Computed values

formula  case  method  remark  result
Ru(CH2CHCHCH2)(PhEt) adsorbed on Ru(0001) precovered with 3.8 NH per nm²  1.59 nm² cell, PhEt: ethylbenzene  rev-vdW-DF2  this method missed its lab check on clean surfaces; a bond is so stretched that an adsorbate may be little more than its pieces  adsorption energy E_ads (negative = bound) -2.39 eV; coverage-induced change in adsorption energy from the clean surface (positive if weaker) 1.14 eV
Mo(CO)6 adsorbed on GaN(0001), with NH2 on three in four of the top Ga atoms and NH3 on the rest  coverage 0.95 per nm², intact  RPBE-D3//r2SCAN+rVV10  not checked against measurements; the slab has an unscreened polarization field  adsorption energy (negative if bound) -0.42 eV
NH3 adsorbed on CN-precovered Ir(111) with 6.8 CN per nm²  1.03 nm² cell  optB88-vdW//rev-vdW-DF2  the same calculation in rev-vdW-DF2 missed its lab check on clean surfaces; the search may have missed a lower arrangement of the layer  adsorption energy E_ads (negative = bound) -2.18 eV; coverage-induced change in adsorption energy from the clean surface (positive if weaker) -0.90 eV